Calculated properties

| compound | space group | system | functional | remark | result |
|---|---|---|---|---|---|
| single Ca atom on free-standing monolayer 1H-WS2 with a V_WS3 vacancy complex (one W and three neighbouring S, cut from the upper face) | - | - | HSE06+rVV10 on r2SCAN+rVV10 geometries | the same calculation in r2SCAN+rVV10 missed its lab check | binding energy (at its deepest site, against the free atom, positive if bound) 4.05 eV; energy relative to the free atom (at the transition state for passing through) -2.88 eV; energy relative to an adatom on the pristine sheet (at its deepest site) -3.09 eV; energy relative to an adatom on the pristine sheet (at the transition state for passing through) -1.92 eV |
| H adsorbed on clean Cu(100), coverage 7.9 nm⁻² | - | 1.01 nm² cell | r2SCAN+rVV10 | a rebuilt layer, which a real surface needn't reach | mean Bader charge (added H bonded to 3 Cu) -0.30 e; mean H-Cu bond length (added H bonded to 3 Cu) 1.716 Å |
| MeNH2 adsorbed on α-cristobalite SiO2(101) with 4.9 single silanols per nm² | - | coverage 0.61 per nm², intact | r2SCAN+rVV10 | this method missed its lab check | adsorption energy (negative if bound) -0.89 eV |
| wurtzite AlN with B on 4.17% of the cation sites | - | (0001) film at +2% biaxial strain, one quasi-random Al46B2N48 cell, uniform polarization reversal through the layered hexagonal structure | DFT (PBEsol) | not checked against measurements | switching barrier 264.8 meV per formula unit; energy of the reversed state relative to the start, with the dopants left in place 0.0 meV per formula unit |
| amorphous In-Ga-Zn-O (In:Ga:Zn = 10:1:1) | - | O atom (bonded to 3 In and 1 Zn; 3.48 Å from the defect) at interstitial H (charge -1; as a hydroxyl; nearest metals In at 2.6 Å, In at 2.6 Å, In at 2.6 Å, In at 2.7 Å and In at 3.4 Å) | r2SCAN meta-GGA | not checked against measurements; a learned potential made the glass; it may ionize in a larger cell; metals trap two of the electrons, and in HSE06 such forms are almost never as stable as charge +1; without the cell's charged background, about 0.2 eV higher per unit of positive charge; with the core hole its sign may differ | initial-state O 1s binding-energy shift (relative to its element's mean in the defect-free film) 0.43 eV; initial-state O 1s binding-energy shift (relative to the same atom without the defect) -0.06 eV |
| amorphous In-Ga-Zn-O (In:Ga:Zn = 3:1:1) | - | O atom (neighbours In at 2.10 Å (which has 6 O), In at 2.12 Å (5 O), In at 2.14 Å (6 O)), defect-free, quenched sample 3, 1 eV broadening, energy scale calibrated to ZnO's measured peak | r2SCAN with half a core hole | not checked against measurements; a learned potential made the glass | peak cross-section of the O K-edge absorption (1st of 4 peaks) 1.27 Mb; peak cross-section of the O K-edge absorption (2nd of 4 peaks) 0.81 Mb; peak cross-section of the O K-edge absorption (3rd of 4 peaks) 0.79 Mb; peak cross-section of the O K-edge absorption (4th of 4 peaks) 0.44 Mb |
| second transition state in the aqueous cleavage of the Si-O bond of Si(CH3)(OH)2-OSiH3 (a cluster model of a low-k organosilicate) by water (helped by F⁻) | - | 3 further explicit waters, etchant at 1 mol/L, associative path; at this point: Si-O breaks and H transfer | B3LYP-D4/C-PCM | - | Si-O distance (bond to the leaving group) 2.294 Å; magnitude of the imaginary frequency 179 cm-1 |
| Ir(111), with a quarter layer of O in fcc hollows (2×2) | - | W atom (bonded to 6 F, and to O of the surface) of intact adsorbed WF6, coverage 0.98 per nm² | RPBE ΔSCF on r2SCAN+rVV10 geometries | its lab check passed, but had no case like this; partly dissociated, with a bond stretched by over 18%; its calibration, in a metal, may not carry over; a bond of the surface opens; less sure for a transition metal in a compound | core-level W 4f7/2 binding energy (from the Fermi level, calibrated to one measured line) 34.55 eV |
| amorphous InGaZnO4 cooled from the melt at 3 K/ps | - | Ga atom (bonded to 4 O; 3.72 Å from the defect) at an O vacancy (charge +2; the missing O was bonded to 3 In; nearest metals In at 2.2 Å, In at 2.3 Å, In at 2.4 Å, Zn at 2.8 Å and Ga at 3.4 Å) | LAK on r2SCAN geometries | such values missed their lab check; a learned potential made the glass; includes a lasting rearrangement of the glass | quadrupole coupling C_Q of ⁷¹Ga -22.4 MHz |
| pristine wurtzite ZnO(10-10) | - | reaction ZnCl2(THF)2* + 2 H* (on O) → Zn vacancy holding 2 H + ZnCl2(THF)2(g) at a top Zn atom (originally bonded to 3 O), 1.34 nm² cell | RPBE//r2SCAN+rVV10 | not checked against measurements; a state may be metastable | desorption energy of the etch product 0.83 eV |
| hexagonal molybdenum phosphide | P-6m2 | isolated 0.49 nm thick (11-20) slab, 3 atomic layers, 300 K, current along [1-100] | r2SCAN meta-GGA | not checked against measurements | ballistic conductance per width 2.21 G₀/nm; ballistic conductance per cross-sectional area 0.354 ×10¹⁵ S/m²; ratio to the bulk's ballistic conductance per area 0.596; ratio to the bulk's conductivity (at the same constant relaxation time) 0.322 |
| CCHCCHC* → CCHC* + CHC* on Ru(0001) precovered with 9.8 O atoms/nm² | - | 1.02 nm² cell | harmonic transition-state theory on RPBE//rev-vdW-DF2 | the layer rearranges into a higher form than its reference, and a lower one may exist; no saddle was found on the path | log10 of the forward rate constant in s⁻¹ (200 °C) -5.6; log10 of the forward rate constant in s⁻¹ (300 °C) -2.2; log10 of the forward rate constant in s⁻¹ (400 °C) 0.2; log10 of the backward rate constant in s⁻¹ (300 °C, per site at unit coverages) 2.0 |